Simulation summary

An O atom (bonded to 2 In and 1 Ga at 1.81 to 2.14 Å) in amorphous InGaZnO4 of low density (5.53 g/cm³) (defect-free, quenched sample 1) was studied in r2SCAN meta-GGA (remark: such values missed their lab check; a learned potential made the glass), where its ¹⁷O quadrupole coupling C_Q (eQV_zz/h) equals 4.84 MHz and its electric-field-gradient (EFG) asymmetry η equals 0.68.